According to N12, SnGe2Si2C (Cm) has a R(589 nm) of 41.57 %, a RI at 589 nm of 4.310, an extinction coefficient at 589 nm of 1.144, a RI at 193 nm of 1.022 and an extinction coefficient at 193 nm of 2.663.

At the HSE06+BSE level, In2SnSiO6 (P31m) shows a R(589 nm) of 13.26 % and a RI at 589 nm of 2.145.